{"compound": "Pb₂CdSnTe₄", "space_group": "R3m", "method": "DFT (r2SCAN)", "unit cell dimension a [Å]": 4.517, "unit cell dimension c [Å]": 44.08}
{"compound": "HfPdCuIn(110) surface", "space_group": "F4̄3m", "system": "thickness t = 6.8 Å", "method": "hybrid DFT (HSE06)", "remark": "doubtful: it includes the strain energy of another functional's geometry", "γ_surf [J m-2]": 1.64}
{"compound": "PdRhRu12", "space_group": "P2/m", "method": "r2SCAN+SOC", "remark": "doubtful: it includes the strain energy of another functional's geometry", "enthalpy of mixing ΔH_mix from the R3̄m end members PdRu₆ and RhRu₆ [meV per atom]": 8.171}
{"compound": "SrAg₃Ga₂(110) surface", "space_group": "C2/m", "system": "thickness t = 8.2 Å", "method": "hybrid DFT (HSE06)", "remark": "doubtful: it includes the strain energy of another functional's geometry", "γ_surf [J m-2]": 0.84}
{"compound": "Ca₂Pt₄GaSi₃", "space_group": "C222", "system": "In-on-Si substitution (5-fold site), 1 in every 9 substituted", "method": "DFT (PBEsol)", "near-Fermi-level density of states (DOS, window half-width ≈ 0.4 eV) [states/eV per atom]": 0.430}
{"compound": "ZrNi₂Sn(101̄0) surface", "space_group": "P6₃/mmc", "system": "thickness t = 7.3 Å", "method": "DFT (PBEsol)", "near-Fermi-level density of states (DOS, window half-width ≈ 0.2 eV) [states/eV per atom]": 0.929}
{"compound": "ε-Ni₃N(112̄0) surface", "system": "thickness t = 6.8 Å", "method": "r2SCAN+rVV10", "near-Fermi-level density of states (DOS, window half-width ≈ 0.2 eV) [states/eV per atom]": 0.680}
{"compound": "MgTaIr₂", "space_group": "P4/mmm", "system": "neutral vacancy on the Ir sublattice, 32-atom simulation cell, with respect to the elemental phases", "method": "DFT (PBEsol)", "formation energy [eV]": 2.13}
{"compound": "LaMn₂SiN(100) surface", "space_group": "Cmcm", "system": "thickness t = 3.8 Å", "method": "hybrid DFT (HSE06)", "remark": "not the ground state", "computed band gap E_g [eV]": 0.00}
{"compound": "AlAsSiS", "space_group": "P3m1", "system": "sheet, 2-layer", "method": "G0W0+BSE", "E_b (lowest direct exciton) [eV]": 0.329, "energy of the first bright exciton [eV]": 2.826}
{"compound": "Sc₈Ta", "space_group": "I4/mmm", "method": "SOGGA", "remark": "doubtful: it includes the strain energy of another functional's geometry", "E_form [eV/atom]": 0.11}
{"compound": "Zn₁₂Si₅GeO₂₄", "space_group": "P1", "method": "hybrid DFT (HSE06)", "computed band gap E_g [eV]": 4.68}
{"compound": "Zr₅Co₂Ga", "space_group": "I4/mcm", "system": "Zn-on-Ga substitution, 1 in every 4 substituted", "method": "DFT (r2SCAN)", "unit cell dimension a [Å]": 7.194, "unit cell dimension c [Å]": 11.60, "⟨d⟩ from the doped site to its 10 NNs [Å]": 2.974, "volume change per atom [%]": -0.168}
{"compound": "NbW(111) surface", "space_group": "Fd3̄m", "system": "thickness t = 7.4 Å", "method": "PBEsol+DMFT", "maximum long-time d-shell magnetic moment in the paramagnetic phase [μB]": 0.219, "largest instantaneous d-shell magnetic moment [μB]": 1.803, "quasiparticle mass enhancement factor m*/m_b": 1.092}
{"compound": "ErAgW₂O₈", "space_group": "C2/m", "system": "Mo-on-W substitution (4-fold site), 1 in every 4 substituted", "method": "hybrid DFT (HSE06)", "remark": "doubtful: the cell isn't fully relaxed", "computed max. energy gap near E_F [eV]": 4.165, "computed energy gap between occupied and unoccupied states [eV]": 4.165, "total magnetization of the cell [μB]": 6, "maximum spin magnetic moment on a single atom [μB]": 2.976}
{"compound": "UCu2Ge2", "space_group": "I4/mmm", "system": "(100) surface, 6.0 Å film", "method": "DFT (r2SCAN)", "γ_surf [J m-2]": 1.58}